First-principles data

hexagonal zinc telluride [No. 186], (10-10) facet, thickness t = 15.1 Å | PET-MAD-S 1.6 (machine-learned potential) | surface energy 0.31 J/m2; vs experimental value: ZnTe (F-43m): surface energy 0.56 J/m² ((110) face, fracture energy, fracture experiments)
ordered In<sub>0.5</sub>Ga<sub>0.5</sub>P [No. 156], (11-20) facet, thickness t = 10.0 Å | PBEsol+D3 (remark: doubtful: it includes the strain energy of another functional's geometry) | surface energy 0.83 J/m2
CsRbPt3S4 [Fmm2], (110) surface, 5.5 Å film | r2SCAN (remark: doubtful: it includes the strain energy of another functional's geometry) | surface energy 0.79 J/m2
MoTaN [No. 129], (100) facet, thickness t = 7.7 Å | optB88-vdW (remark: doubtful: it includes the strain energy of another functional's geometry) | surface energy 3.46 J/m2
L12 Fe<sub>3</sub>Al, (111) facet, thickness t = 4.2 Å | MEAM (force field) | surface energy 1.87 J/m2
Ni<sub>2</sub>AsBi [No. 187], (11-20) facet, thickness t = 7.6 Å | PBE | surface energy 0.73 J/m2
AlTaTiC [No. 164], (10-10) facet, thickness t = 10.7 Å | PET-OMat-S (machine-learned potential) | surface energy 2.67 J/m2
Pb2SSe [R-3m], (11-20) surface, 4.3 Å film | LDA (remark: doubtful: it includes the strain energy of another functional's geometry) | surface energy 0.33 J/m2
4H-copper [No. 194], (0001) facet, thickness t = 14.7 Å | PBE+D4 (remark: doubtful: it includes the strain energy of another functional's geometry) | surface energy 1.94 J/m2; vs experimental value: Cu (Fm-3m): mean surface energy 1.65 J/m² (solid-vapour)
ordered Mg<sub>0.25</sub>Zn<sub>0.75</sub>O [No. 38], (010) facet, thickness t = 11.9 Å | PBEsol+D3(BJ) (remark: doubtful: it includes the strain energy of another functional's geometry) | surface energy 3.03 J/m2
ZrTiGe2Si2 [C2], (100) surface, 6.6 Å film | PBEsol | surface energy 1.73 J/m2
rutile stannic oxide, (100) facet, thickness t = 12.1 Å | PBEsol (remark: doubtful: it includes the strain energy of another functional's geometry) | surface energy 1.31 J/m2
NbTiC<sub>2</sub> [No. 166], (10-10) facet, thickness t = 3.6 Å | PBE | surface energy 2.78 J/m2
ferroelectric sodium nitrite, (100) facet, thickness t = 5.3 Å | PBEsol | surface energy 0.20 J/m2
α-quartz BeF2 [P3121], (0001) surface, 7.0 Å film | r2SCAN | surface energy 0.95 J/m2
Ni<sub>2</sub>PtFe [No. 47], (110) facet, thickness t = 6.3 Å | PET-OMat-S (machine-learned potential) | surface energy 1.80 J/m2